Simulation summary

Calculations on intermetallic ZrPd2Bi (P4/mmm, no. 123) with r²SCAN yield a R(450 nm) of 50 %, a R(550 nm) of 48 %, a R(633 nm) of 51 % and a R(650 nm) of 53 %.